Simulation summary

the 2D heterostructure MgCl2/ZrSe3 was studied in r2SCAN+rVV10 with HSE06 band edges (remark: this method failed a lab check: barrier for holes), where its valence band offset Ev(ZrSe3) − Ev(MgCl2) equals 3.43 eV.

Within r2SCAN+rVV10 with HSE06 band edges, the 2D heterostructure MoSeTe/ZrSeS (remark: unreliable, as it has next to no gap; this method failed a lab check: barrier for holes) is found to have a valence band offset Ev(ZrSeS) − Ev(MoSeTe) of -1.10 eV.

MoSeS on PtSeTe was studied in r2SCAN+rVV10 with HSE06 band edges (remark: this method failed a lab check: barrier for holes), where its valence band offset Ev(PtSeTe) − Ev(MoSeS) equals 1.31 eV.

Within r2SCAN+rVV10 with HSE06 band edges, PtSeS on WTeS (remark: this method failed a lab check: barrier for holes) is found to have a valence band offset Ev(WTeS) − Ev(PtSeS) of 0.677 eV.

Within r2SCAN+rVV10 with HSE06 band edges, the 2D heterostructure MoS2/MoxW1−xS2 (x = 0.25) (remark: this method failed a lab check: barrier for holes) is found to have a valence band offset Ev(Mo0.25W0.75S2) − Ev(MoS2) of 0.284 eV.

the 2D heterostructure HfS3/MgAl2Se4 was studied in r2SCAN+rVV10 with HSE06 band edges (remark: this method failed a lab check: barrier for holes), where its valence band offset Ev(MgAl2Se4) − Ev(HfS3) equals 1.19 eV.

the 2D heterostructure CdPSe3/BiClTe was studied in r2SCAN+rVV10 with HSE06 band edges (remark: this method failed a lab check: barrier for holes), where its valence band offset Ev(BiClTe) − Ev(CdPSe3) equals 0.261 eV.

the 2D heterostructure BiOCl/MoxW1−xS2 (x = 0.25) was studied in r2SCAN+rVV10 with HSE06 band edges (remark: this method failed a lab check: barrier for holes), where its valence band offset Ev(Mo0.25W0.75S2) − Ev(BiOCl) equals 2.22 eV.

Within r2SCAN+rVV10 with HSE06 band edges, the 2D heterostructure HfSSe/MoS2 (remark: this method failed a lab check: barrier for holes) is found to have a valence band offset Ev(MoS2) − Ev(HfSSe) of -0.0412 eV.

the 2D heterostructure TiNBr/WSi2N4 was studied in r2SCAN+rVV10 with HSE06 band edges (remark: unreliable, as it has next to no gap; this method failed a lab check: barrier for holes), where its valence band offset Ev(WSi2N4) − Ev(TiNBr) equals 0.818 eV.

the 2D heterostructure PbI2/WSe2 was studied in r2SCAN+rVV10 with HSE06 band edges (remark: this method failed a lab check: barrier for holes), where its valence band offset Ev(WSe2) − Ev(PbI2) equals 1.56 eV.

In2Se3-down on phosphorene was studied in r2SCAN+rVV10 with HSE06 band edges (remark: this method failed a lab check: barrier for holes), where its valence band offset Ev(phosphorene) − Ev(In2Se3-down) equals 0.113 eV.